When ScYO3(11-20) surface (No. 161) (8.3 Å slab) is calculated with GGA-PBEsol, the ionization potential is 5.9 eV.
We ran PBE+D3 on the (100) surface of In2AlSb3 (I-4m2) (4.5 Å film) and found that its ionization potential is 4.8 eV.
When a sheet of BN (Fmm2) (4 layers) is calculated with HSE06@PBE, the ionization potential is 6.5 eV.
When ordered In0.5Al0.5N(100) surface (No. 33) (14.3 Å slab) is calculated with HSE06@PBE, the ionization potential is 6.2 eV.
When an atomically thin sheet of ordered GeSe0.5Te0.5 (No. 11) (2L) is calculated with rev-vdW-DF2 (remark: doubtful: the cells may differ in a second way, such as a distortion that only some of them made, so their differences needn't come from the stated change), the ionization potential is 4.5 eV.
When the (100) surface of Ga2AlP3 (I-4m2) (5.8 Å film) is calculated with GGA-PBEsol, the ionization potential is 5.5 eV.
When the (11-20) surface of Al2O3 (R3m) (4.5 Å film) is calculated with GGA-PBEsol, the ionization potential is 6.4 eV.
We ran PBE0@PBE on monoclinic NbAlO4(100) surface (No. 12) (17.5 Å slab) and found that its ionization potential is 9.3 eV.
When a (11-20)-oriented film of AlBN2 (thickness ≈ 7 Å, P substituted for the outermost N) is calculated with HSE06@PBE, the ionization potential is 6.1 eV.
When a (11-20)-oriented film of InN (thickness ≈ 7 Å, Sc substituted for the outermost In) is calculated with GGA-PBEsol, the ionization potential is 3.8 eV.
When the (001) surface of rock-salt RbF (Fm-3m) (14.0 Å film) is calculated with PBEsol+D3(BJ), the ionization potential is 5.4 eV.
We ran GGA-PBE on a neutral Mo-on-S antisite defect in a sheet of MoS2 (supercell size: 36 atoms) (remark: doubtful) and found that its ionization potential is 4.7 eV.
When In2CuPS2(100) surface (No. 119) (4.0 Å slab) is calculated with HSE, the ionization potential is 5.7 eV.
We ran GGA-PBEsol on GaIn2AsSb2(010) surface (No. 44) (20.2 Å slab) (remark: doubtful: the k-points may have missed a band edge, or a crossing of bands) and found that its ionization potential is 4.6 eV.
We ran r²SCAN on ordered Cd0.5Hg0.5Te(11-20) surface (No. 156) (4.6 Å slab) and found that its ionization potential is 5.6 eV.
We ran PBEsol+D3(BJ) on the (10-10) surface of wurtzite AlN (P63mc) (5.4 Å film) and found that its ionization potential is 5.8 eV. In experiments on AlN (P63mc), the ionisation energy is 9.5 eV (air-exposed epitaxial film, unchanged after sputter and anneal, synchrotron ARUPS).
We ran HSE06@PBE on scheelite-type HfGeO4(001) surface (5.2 Å slab) and found that its ionization potential is 8.7 eV.
We ran GGA-PBEsol on the (11-20) surface of Pb2SSe (R-3m) (8.5 Å film) and found that its ionization potential is 4.7 eV.
We ran r²SCAN on ordered Mg0.6Zn0.4O(110) surface (No. 139) (6.4 Å slab) and found that its ionization potential is 5.2 eV.
When PtPdS2(100) surface (No. 10) (9.2 Å slab) is calculated with GGA-PBE, the ionization potential is 5.4 eV.
When InLiO2(11-20) surface (No. 166) (4.8 Å slab) is calculated with GGA-PBEsol, the ionization potential is 5.1 eV.
We ran GGA-PBE on CaSb2(100) surface (No. 63) (4.6 Å slab) and found that its ionization potential is 3.9 eV.
We ran r²SCAN on an atomically thin sheet of ordered GaSe0.5S0.5 (remark: doubtful) and found that its ionization potential is 6.1 eV.
When an atomically thin sheet of ordered MoS1.5Te0.5 is calculated with WC, the ionization potential is 5.4 eV.